Computed values

bilayer of WSSe (Se-W-S from the bottom) on WSSe (S-W-Se from the bottom) with its upper layer shifted 5/12 of the cell's long diagonal from AbA AbA stacking, sites lettered from the bottom, anions in capitals, AbA BcB is at 1/3 / r2SCAN+rVV10 (remark: not checked against measurements) / energy relative to AbA BcB stacking 7.17 meV per unit cell / interlayer spacing between the facing atomic planes 3.387 Å / electrostatic potential step (vacuum above minus below) -22.7 mV
gas-phase reaction Nb(CH3)3Cl2 → Nb(CH3)3Cl + Cl / ωB97M(2)//PBE0-D3(BJ) (remark: not checked against measurements) / reaction enthalpy at 298 K 378.0 kJ/mol
low-density a-InGaZnO4 (ρ = 4.75 g/cm³), O atom (bonded to 1 In, 1 Ga and 1 Zn; 3.71 Å from the defect) at an O vacancy holding one H (charge -1; as H on metal; the missing O was bonded to 2 In, 1 Ga and 1 Zn; nearest metals Zn at 2.1 Å, Ga at 2.2 Å, In at 2.6 Å, Ga at 3.2 Å and In at 3.2 Å) / r2SCAN meta-GGA (remark: such values missed their lab check; a learned potential made the glass; it may ionize in a larger cell; metals trap two of the electrons, and in HSE06 such forms are almost never as stable as charge +1; includes a lasting rearrangement of the glass) / quadrupole coupling C_Q of ¹⁷O 4.89 MHz / field-gradient asymmetry η 0.39
reaction [MoO2(O2)(OH)]⁻(aq) ⇌ [MoO3(O2)]²⁻(aq) + H⁺(aq), ligand, in any protonation state: peroxide / LC-ωPBE-D3(BJ)/SMD//B3LYP-D4 with no outer waters and a literature proton hydration energy (remark: the same calculation in ωB97M-V/SMD missed its lab check; the method's mean absolute error on like measurements is 4.1 log units) / pKa at 25 °C 13.8